Computed values

Calculations on the gas-phase ion-pair formation e⁻ + MoCl(NCMe)2 → Mo(NCMe)2⁺ (rearranged) + Cl⁻ + e⁻ (NCMe: acetonitrile) with PBE0-D3(BJ)//ωB97X-D3(BJ) (remark: not checked against measurements) yield a thermodynamic energy threshold E_thr at 0 K of 6.43 eV.
With r²SCAN, we obtain for an O atom (bonded to 2 In, 1 Ga and 1 Zn at 1.89 to 2.31 Å) in a-In–Ga–Zn–O with cation ratio In:Ga:Zn = 3:2:1 (sample 7, generated by quenching, no defect introduced) (remark: such values missed their lab check; a learned potential made the glass) a ¹⁷O NMR quadrupolar coupling parameter C_Q of 2.27 MHz and a ηQ of 0.40.
With HSE06, we obtain for Mn on Al's site in YAl3N4 (Cm) (an ordered alloy, on the 2a site with 4 N neighbours at a mean 1.95 Å) (remark: this method missed its lab check on levels) a ZPL energy for electron capture by the 0 charge state of 2.00 eV, a Franck–Condon shift for electron capture at charge 0 of 0.84 eV, an average vibrational quantum for electron capture by a centre of charge 0 of 80 meV, a lower bound to the Huang-Rhys S factor for electron capture at a centre in charge state 0 of 10.5, a classical barrier for electron capture by multiphonon emission at a center of charge 0 of 0.40 eV and a vertical emission energy for radiative electron capture by the 0 state of 1.16 eV.
Calculations on the reaction I(g) → I(surface) on I-adsorbed TiN(100) (θ = 1.4 I/nm², initially adsorbate-free surface) (0.71 nm^2 surface supercell) with rev-vdW-DF2//r²SCAN+rVV10 (remark: not checked against measurements) yield a ΔEr averaged over coverage from 0 to this value of -2.92 eV.
Calculations on the •Ge≡O3 defect near the GeO₂/Ge(111) interface (5.9 Å from interface 2 on the amorphous GeO₂ side) with HISS (remark: one site in one model; its depth differs with its charge; the same calculation in HSE06 missed its lab check) yield a Fermi energy relative to the Ge VBM at which charge states +1 and 0 are equally stable of 0.47 eV.
Calculations on the gas-phase dissociative electron attachment e⁻ + Ni(OH)(iPr-amd) → Ni(iPr-amd) + OH⁻ (iPr-amd: N,N'-diisopropylacetamidinato) with ωB97M-V//ωB97X-D3(BJ) (remark: not checked against measurements) yield a thermodynamic energy threshold E_thr at 0 K of 2.17 eV.
With optB88-vdW//rev-vdW-DF2, we obtain for SiI₂N(CH₃)₂* → SiIN(CH₃)₂* + I* on the Si/Ti-terminated C54-TiSi₂(131) surface (lattice parameters a < b < c) (remark: the same calculation in rev-vdW-DF2 missed its lab check; an adsorbate has partly split; no saddle was found on the path) an energy barrier of the proposed pathway from the adsorbed reactant of 0.00 eV.
Calculations on interfacial diffusion of Zr at the Ru(0001)/TiN(111) coincidence interface with Ti-terminated TiN (near-coincidence 16:13 cell, rotated through 13.9°, TiN layer under 0.3% and 0.3% in-plane strain) with r²SCAN (remark: this method missed its lab check; an idealized interface) yield an Ea along [2-1-10], with any defect formation energy included of 3.91 eV, an Ea along [01-10], with any defect formation energy included of 3.91 eV, an activation energy difference relative to bulk diffusion, along the easiest direction of -0.84 eV and an activation energy in the easiest direction minus the bulk value, plus the segregation energy of -1.17 eV.
With RPBE ΔSCF on r²SCAN+rVV10 geometries, we obtain for an O atom (bonded to C, and to Cu of the surface; accepting an H bond from O) of intact adsorbed 2,2,6,6-tetramethyl-3,5-heptanedione (enol) on Cu(111) (clean surface) (θ = 0.67 nm⁻²) (remark: its lab check passed, but had no case like this) an O 1s binding energy (referenced to the Fermi level, calibrated to one measured line) of 531.25 eV.
With HSE06 on r²SCAN geometries, we obtain for an In atom (bonded to 6 O; 3.72 Å from the defect) at an O vacancy (charge +2; the missing O was bonded to 3 In and 1 Zn; nearest metals Zn at 2.1 Å, In at 2.5 Å, In at 2.6 Å, In at 2.8 Å and Zn at 3.1 Å) in amorphous In-Ga-Zn oxide (In:Ga:Zn = 5:1:3) (remark: such values missed their lab check, which had only other elements; a learned potential made the glass; includes a lasting rearrangement of the glass) a ¹¹⁵In quadrupole coupling C_Q (eQV_zz/h) of -255 MHz.
Calculations on the reaction O-H* + O-AlBr2* → (O)2AlBr* + HBr (later ligand exchange; following O-H* + AlBr3 → O-AlBr2* + HBr; the grafted Al is bonded to one O and two OH of the surface) on hydroxyl-covered α-Al₂O₃(0001) surface bearing 15.3 bridging OH groups nm⁻² (periodic surface cell, 1.37 nm²) with ωB97M-V//r²SCAN+rVV10 (remark: r2SCAN+rVV10 missed its lab check on barriers) yield a forward reaction barrier, Ea,fwd of 0.47 eV, a reverse reaction barrier measured from an intermediate of 0.15 eV and a ΔE‡_overall, largest rise from any state to a subsequent one, desorption step included of 0.77 eV.
Calculations on the reaction O-H* + O-Ga(NMe2)2* → (O)2Ga(NMe2)* + HNMe2 (later ligand exchange; following O-H* + Ga(NMe2)3 → O-Ga(NMe2)2* + HNMe2; the grafted Ga is bonded to one O and one OH of the surface) on OH-functionalized amorphous SiO₂ (4.1 groups/nm²) (slab area 1.45 nm² per cell) with r²SCAN+rVV10 (remark: one patch of a glass that a learned potential made; the starting surface has a lower form) yield a zero-point correction to the activation barrier (from the start of the path) of -0.05 eV and a ΔZPE of the reaction to the separated products of -0.03 eV.